Relaxed structures from a DFT study of C on Si's site next to interstitial H in SiC (F-43m); 3C polytype

They can include metastable forms, forms that only their symmetry keeps from distorting, and reference structures, such as a clean host or a free molecule. Many lattices were held, and may come from another functional. Learned potentials proposed many of the starting structures, and made any amorphous part.

A supercell with the defect (109 C, 1 H and 107 Si atoms, net moment 1 μB), relaxed in HSE06:
217
Lattice="0 13.0701 0 -13.0701 0 0 0 0 13.0701" pbc="T T T"
Si -8.722 0.004 0.005
Si -2.136 2.115 0.014
Si -10.846 2.224 0.03
Si -6.536 2.177 0
Si -13.066 4.348 0.004
Si -4.341 4.337 0
Si -8.697 4.373 0.005
Si -10.893 6.534 0
Si -8.733 8.729 0
Si -10.956 10.934 0.014
H -12.468 0.603 0.606
C -1.025 12.045 0.892
C -7.626 1.092 1.092
C -3.273 1.082 1.081
C -9.765 3.305 1.107
C -5.443 3.264 1.088
C -1.075 3.251 1.094
C -11.978 5.444 1.092
C -3.263 5.438 1.087
C -7.611 5.459 1.092
C -9.806 7.627 1.088
C -5.442 7.628 1.086
C -1.091 7.621 1.085
C -11.988 9.797 1.081
C -7.632 9.807 1.087
C -3.267 9.803 1.076
C -9.819 11.995 1.094
C -5.449 11.979 1.085
C -11.836 1.234 1.235
Si -2.136 0.014 2.114
Si -13.056 10.934 2.114
Si -10.845 0.03 2.225
Si -6.536 0 2.177
Si -13.04 2.225 2.225
Si -8.696 2.192 2.192
Si -4.355 2.175 2.175
Si -2.173 4.348 2.175
Si -10.878 4.374 2.192
Si -6.526 4.362 2.179
Si -8.708 6.544 2.179
Si -4.351 6.536 2.174
Si 0 6.534 2.177
Si -10.895 8.715 2.175
Si -6.534 8.719 2.174
Si -2.176 8.719 2.165
Si -8.722 10.897 2.176
Si -4.351 10.894 2.165
C -1.083 9.837 3.225
C -3.232 11.987 3.225
C -9.764 1.107 3.306
C -5.443 1.088 3.264
C -1.075 1.094 3.251
C -11.963 3.306 3.306
C -7.609 3.277 3.277
C -3.265 3.264 3.264
C -5.438 5.45 3.268
C -1.087 5.444 3.266
C -9.793 5.461 3.277
C -11.982 7.627 3.264
C -7.62 7.632 3.268
C -3.262 7.629 3.26
C -9.806 9.805 3.264
C -5.441 9.808 3.26
C -11.976 11.995 3.251
C -7.626 11.983 3.266
Si -13.066 0.004 4.348
Si -4.341 0 4.337
Si -2.173 2.176 4.348
Si -4.354 8.716 4.349
Si 0 8.729 4.337
Si -10.894 10.896 4.348
Si -2.17 10.9 4.337
Si -8.696 0.005 4.373
Si -10.877 2.193 4.374
Si -6.526 2.179 4.362
Si -13.065 4.374 4.373
Si -8.705 4.365 4.364
Si -4.351 4.356 4.356
Si -10.891 6.544 4.362
Si -6.531 6.539 4.357
Si -2.177 6.536 4.351
Si -8.714 8.719 4.356
Si -6.534 10.893 4.351
C -11.978 1.092 5.444
C -3.263 1.087 5.438
C -5.438 3.268 5.45
C -1.088 3.266 5.444
C -3.263 5.445 5.445
C -9.802 7.632 5.45
C -5.443 7.627 5.444
C -1.088 7.631 5.434
C -11.983 9.807 5.438
C -7.625 9.807 5.445
C -3.263 9.807 5.432
C -9.804 11.983 5.444
C -5.439 11.982 5.434
C -1.087 11.983 5.437
C -7.611 1.092 5.459
C -9.793 3.277 5.461
C -11.978 5.459 5.459
C -7.618 5.452 5.451
Si -10.893 0 6.534
Si -8.708 2.179 6.544
Si -4.351 2.174 6.536
Si 0 2.177 6.534
Si -10.89 4.362 6.544
Si -6.531 4.357 6.539
Si -2.177 4.351 6.536
Si -8.713 6.539 6.539
Si -4.357 6.533 6.533
Si -0.001 6.54 6.54
Si -10.896 8.719 6.536
Si -6.537 8.713 6.533
Si -2.181 8.712 6.525
Si -8.719 10.893 6.536
Si -4.358 10.89 6.525
Si -0.003 10.892 6.529
Si -6.53 13.069 6.54
Si -2.178 13.067 6.529
C -9.806 1.088 7.627
C -5.442 1.087 7.627
C -1.091 1.085 7.62
C -11.982 3.264 7.627
C -7.62 3.268 7.632
C -3.262 3.261 7.629
C -9.802 5.45 7.632
C -5.443 5.444 7.627
C -1.088 5.434 7.631
C -11.983 7.628 7.627
C -7.626 7.627 7.627
C -3.267 7.62 7.62
C -9.809 9.808 7.629
C -5.45 9.803 7.62
C -1.093 9.797 7.614
C -11.985 11.979 7.62
C -7.636 11.982 7.631
C -3.273 11.977 7.614
Si -8.733 0 8.729
Si -10.895 2.175 8.715
Si -6.534 2.174 8.719
Si -2.176 2.165 8.719
Si -4.354 4.349 8.716
Si 0 4.337 8.729
Si -8.714 4.356 8.719
Si -10.896 6.536 8.719
Si -6.537 6.533 8.714
Si -2.181 6.525 8.712
Si -8.721 8.716 8.716
Si -4.364 8.706 8.706
Si -0.009 8.71 8.71
Si -10.905 10.894 8.719
Si -6.545 10.89 8.712
Si -2.192 10.879 8.694
Si -4.36 13.061 8.71
Si -0.009 13.061 8.705
C -11.988 1.082 9.797
C -7.632 1.087 9.807
C -3.267 1.076 9.803
C -1.083 3.226 9.837
C -9.806 3.264 9.804
C -5.441 3.261 9.808
C -11.983 5.438 9.807
C -7.625 5.445 9.807
C -3.263 5.432 9.807
C -9.809 7.629 9.808
C -5.45 7.62 9.803
C -1.093 7.614 9.797
C -11.994 9.803 9.803
C -7.638 9.807 9.807
C -3.277 9.793 9.793
C -9.844 11.987 9.837
C -5.456 11.977 9.797
C -1.108 11.962 9.775
Si -10.956 0.014 10.934
Si -13.057 2.115 10.934
Si -8.722 2.176 10.897
Si -4.351 2.165 10.894
Si -10.894 4.348 10.897
Si -2.17 4.337 10.9
Si -6.534 4.351 10.893
Si -8.719 6.536 10.893
Si -4.358 6.525 10.89
Si -0.003 6.529 10.892
Si -10.905 8.719 10.894
Si -6.545 8.712 10.89
Si -2.192 8.694 10.878
Si -8.733 10.9 10.9
Si -4.376 10.879 10.879
Si -0.045 10.874 10.874
Si -2.196 13.025 10.874
Si -6.541 13.067 10.892
C -1.026 0.893 12.044
C -9.819 1.094 11.995
C -5.449 1.085 11.979
C -3.233 3.226 11.986
C -11.976 3.251 11.995
C -7.626 3.266 11.982
C -9.804 5.444 11.982
C -5.439 5.434 11.982
C -1.086 5.437 11.983
C -11.985 7.621 11.979
C -7.636 7.631 11.982
C -3.273 7.614 11.976
C -9.844 9.838 11.987
C -5.456 9.797 11.976
C -1.108 9.775 11.962
C -12.178 12.044 12.044
C -7.633 11.984 11.983
C -3.295 11.962 11.962
C -0.35 12.721 12.72
Si -2.196 10.874 13.025
Si -6.53 6.54 13.069
Si -2.178 6.529 13.067
Si -4.36 8.71 13.061
Si -0.009 8.705 13.061
Si -6.541 10.892 13.067
Si -4.365 13.061 13.061
